First-principles data

crystal, space group, case, theory, WF [eV]
orthorhombic MoW5, Cmmm, "(010) surface plane, 9.0 Å film", DFT (PBE), 4.86
orthorhombic Si4TaTi, Amm2, "(010) surface plane, 5.3 Å film", AM05, 4.36